Q: What does PBEsol give for rhombohedral Co2GaBiO6 (No. 146) (remark: not the ground state)?
A: The magnetic moment is 0.34 μB/atom.

Q: What does PBEsol+D4 give for trigonal Na6OTe2 (No. 164)?
A: The elastic constant C33 is 44.06 GPa, the elastic constant C44 is 18.91 GPa, the Poisson's ratio (Hill average) is 0.239, the longitudinal speed of sound in a polycrystal is 3.876 km/s, the transverse speed of sound in a polycrystal is 2.268 km/s and the elastic Debye temperature is 264.7 K.